First-principles data

formula	space group	case	method	remark	result	measured
ordered Si0.5Ge0.5O2	P1, triclinic	at 4 GPa	MACE-MPA-0 (machine-learned potential)	-	lowest optical phonon at the zone centre (negative if imaginary) 66.34 cm⁻¹	-
K2ThBr6	P-31m, trigonal	-	PET-OMat-S+D3(BJ) (machine-learned potential)	-	bulk modulus 9 GPa	-
Ge2BiSbSe5	Cm, monoclinic	+0.5% uniaxial strain along [100]	r2SCAN	-	lattice constant a 12.92 Å; lattice constant b 5.750 Å; lattice constant c 9.114 Å; density 5.809 g/cm³; mean distance to the nearest neighbour 2.611 Å; shortest distance from Se to its first shell of neighbours 2.490 Å	-
HfTi2S6	P-31m	-1% biaxial strain in the (0001) plane	PET-MAD-S 1.6+D3(BJ) (machine-learned potential)	-	lowest optical phonon at the zone centre (negative if imaginary) 79.63 cm⁻¹	-
MgS	F-43m	-	LDA	-	formation energy -1.4 eV per atom	MgS (niningerite, Fm-3m): formation enthalpy = -345.7 kJ/mol (298.15 K)
HfSn2SSe5	P3m1, trigonal	-	mBEEF	-	theoretical smallest direct gap 1.412 eV	-
TaRuRhCu	Pmmm, orthorhombic	-	PBEsol	-	lowest optical phonon at the zone centre (negative if imaginary) 121.3 cm⁻¹; electron-phonon coupling constant λ 0.393; electrons' mean free path at 300 K 4.491 nm	-
Ba2MgTeO6	Fm-3m	-	r2SCAN	-	lattice constant a 8.127 Å; density 6.467 g/cm³; mean distance to the nearest neighbour 2.143 Å	-
SnHg3Se2Te2	Fmm2, orthorhombic	-	HSE06	-	lowest optical phonon at the zone centre (negative if imaginary) 27.45 cm⁻¹	-
TiTaGe	Pmmn, orthorhombic	-	HSE06	doubtful: it includes the strain energy of another functional's geometry	formation energy -0.5 eV per atom	-
KGaO2	P6_3/mmc, hexagonal	-	SevenNet-l3i5 (machine-learned potential)	-	shear modulus (Hill average) 46.66 GPa; Young's modulus (Hill average) 121.6 GPa; elastic constant C11 181.8 GPa; elastic constant C12 105.0 GPa; elastic constant C13 39.08 GPa; elastic constant C33 201.9 GPa	-
wurtzite BeS	-	+1.5% biaxial strain in the (11-20) plane, other dimensions held	GLLB-SC	-	theoretical smallest direct gap 7.073 eV	-
RbRhSe2	R3m, rhombohedral	-	HSE06	-	theoretical band gap 1.8 eV	-
Sc2MnFeAu8	I4/mmm	-	PBEsol	without LO-TO splitting	highest zone-center phonon frequency 256 cm⁻¹	-
CaPtGe	P6_3/mmc, hexagonal	-	MACE-MPA-0 (machine-learned potential)	-	lowest optical phonon at the zone centre (negative if imaginary) 56.98 cm⁻¹	-
AgGaSn2	P4/mmm, tetragonal	-	optPBE-vdW	-	volume 24 Å³ per atom	-